We ran DFT-r2SCAN on zinc impurity atoms dissolved in Ni$_2$Si (Pnma, #62) (chemical potentials bounded by the elemental phases or spontaneous vacancy formation, competing compounds not considered) (remark: not checked against measurements) and found that its activation energy for interstitial diffusion at equilibrium under Ni-rich conditions, referenced to the most stable site is 5.42 eV and its activation energy for interstitial diffusion at equilibrium under Si-rich conditions, referenced to the most stable site is 4.24 eV.

We ran DFT-r2SCAN on rhenium impurity atoms dissolved in MoN (Pnma, #62) (chemical potentials bounded by the elemental phases or spontaneous vacancy formation, competing compounds not considered) (remark: not checked against measurements; the perfect host can distort, which makes this less sure; this route is in doubt) and found that its activation energy for interstitial diffusion at equilibrium under Mo-rich conditions, referenced to the most stable site is 10.50 eV and its activation energy for interstitial diffusion at equilibrium under N-rich conditions, referenced to the most stable site is 11.53 eV.